First-principles data

r2SCAN gives a Si-for-Sb substitution (site 3 of 3) in Ga6PAs2Sb3 (P1) (sublattice concentration 1/6) a theoretical gap between filled and empty levels of 0.000 eV.
r²SCAN+D3(BJ) predicts that a Bi-for-Te substitution (next to 3 In) in GaIn3TeSe3 (Cm) (sublattice concentration 1/6) has a theoretical gap between filled and empty levels of 0.000 eV.